Simulation summary

When a substitutional titanium impurity at the hafnium site adjacent to a substitutional yttrium impurity at the hafnium site in hafnium zirconate [Pc] (polar orthorhombic phase, Hf and Zr in alternate (001) planes, charge 0, spin 1/2, about C1 symmetry, nucleus: Ti with 7 O at 1.87 to 2.35 Å, part of the defect, 2.14 Å from the atom with the most spin) is calculated with PBEsol on HSE06 geometries (remark: transition-metal guests' couplings missed their lab check; a lower, rearranged state exists; the orbital term is left out, and may be large), the ⁴⁷Ti anisotropic hyperfine coupling b (A∥ = a + 2b) is 0.01 MHz.
We ran HSE06 on Ti on Al's site in wurtzite AlN [P63mc] (charge -1, spin 1, about C3v symmetry, nucleus: Ti with 4 N at 2.07 to 2.22 Å, part of the defect and with the most spin) (remark: transition-metal guests' couplings missed their lab check; the orbital term is left out, and may be large) and found that its ⁴⁷Ti anisotropic hyperfine coupling b (A∥ = a + 2b) is -4.38 MHz.